## Zr5S2 [C2/c]
GGA-PBEsol results
formation enthalpy: -1.03 eV per atom

## trigonal HfNb2V3N6 [P3m1], neutral hafnium-on-niobium antisite defect (Hf_Nb) (site 2 of 2), pure-element reservoirs, 48-atom supercell
HSE results
remark: doubtful: it includes the strain energy of another functional's geometry
defect formation enthalpy ΔH_f: -0.47 eV

## HfS3 [P21/m], Au substituting for S (site 1 of 3), 1 in 24
HSE06+D3(BJ) results
remark: doubtful
calculated max. energy gap near E_F: 0.687 eV
net spin magnetic moment per cell: 0.000 Bohr magnetons
largest local magnetic moment (spin contribution): 0.000 Bohr magnetons
measured: undoped HfS3 (ZrSe3 type, P21/m): optical gap 2.8 eV (optical absorption)

## In2Ga5Sb7 [I-4m2], Si substituting for Ga (site 1 of 3), 1 in 10
DFT-LDA results
remark: doubtful: it includes the strain energy of another functional's geometry
substitutional energy: 1.16 eV

## tetragonal Tb2O2Te (terbium oxytelluride) [I4/mmm]
GGA-PBEsol results
total magnetic moment per atom: 2.40 μB/atom

## Hf4Pd [I4/mmm]
GGA-PBEsol results
average DOS within approximately ±0.4 eV of the Fermi level: 1.004 states/eV per atom

## monoclinic Ba2CN2BrI [Cm], neutral nitrogen-on-bromine antisite defect (N_Br), pure-element reservoirs, 28-atom supercell
HSE results
defect formation enthalpy ΔH_f: 6.13 eV

## orthorhombic KPbF2Br [Cmcm]
GGA-PBEsol results
formation enthalpy: -2.16 eV per atom